DFT results

a-SiO2, reaction Si-O + HCl → Si-Cl + H-O of one molecule with one Si-O bond, attack on Si bonded to 4 O, cleaving one 1.63 Å bond to O that bridges 2 Si at 143°, site chosen for low product energy
functional: PBE0-D3(BJ) on r²SCAN+rVV10 geometries
remark: a learned potential made the glass
calculated band gap at Γ of the host cell before the molecule is added: 8.24 eV
calculated Γ–Γ gap of the periodic cell at the reactant-complex geometry: 7.86 eV
calculated Γ-point band gap of the cell at the transition state: 7.07 eV
calculated cell bandgap at the Γ point after the reaction: 7.88 eV

a-SiCN:H with 39 at.% H (modeled as Si36N22C28H54), reaction Si-N + HCl → Si-Cl + H-N of one molecule with one Si-N bond, N bound to 3 Si is displaced from Si with 1 N and 3 C ligands, at a single representative 1.77 Å bond forming Si–N–Si angles of 113° and 119°
functional: PBE0-D3(BJ) on r²SCAN+rVV10 geometries
remark: the glass is a bond-switching model
calculated band gap at Γ of the host cell before the molecule is added: 5.49 eV
calculated Γ–Γ gap of the periodic cell at the reactant-complex geometry: 5.51 eV
calculated cell bandgap at the Γ point after the reaction: 5.36 eV

organosilicate glass (SiCOH) with CH3/Si = 2/3 (Si27C18O45H54 model), reaction Si-CH3 + HF → Si-F + CH4 of one molecule with one Si-CH3 bond, one bond chosen as representative, 1.83 Å long, coordination 3 O + 1 C at the attacked Si and 3 H + 1 Si at the leaving C, angles to the bond at that C 110°, 110°, 113°
functional: PBE0-D3(BJ) on r²SCAN+rVV10 geometries
remark: the glass is a bond-switching model
calculated band gap at Γ of the host cell before the molecule is added: 7.91 eV
calculated Γ–Γ gap of the periodic cell at the reactant-complex geometry: 8.00 eV
calculated Γ-point band gap of the cell at the transition state: 7.92 eV
calculated cell bandgap at the Γ point after the reaction: 7.91 eV

a-InGaZnO4, reaction Zn-O + H2O → Zn-OH + H-O of one molecule with one Zn-O bond, at one 1.99 Å bond picked for a low product, with the attacked Zn bonded to 4 O, and the leaving O to 1 Ga, 1 Zn and 1 In at angles of 100° and 116° to the bond
functional: PBE0-D3(BJ) on r²SCAN+rVV10 geometries
remark: a learned potential made the glass; the molecule falls apart with no barrier
calculated cell bandgap at the Γ point after the reaction: 3.41 eV